compound & system & functional & mean distance from P to 3 Cd neighbours (for the defect's P, 64-site cell, one k-point) [Å] \\
\hline
CdTe (cadmium telluride) & vacancy–P complex (V_Cd–P_Te), charge -2, C3v symmetry & RPBE at r²SCAN's lattice & 2.528 \\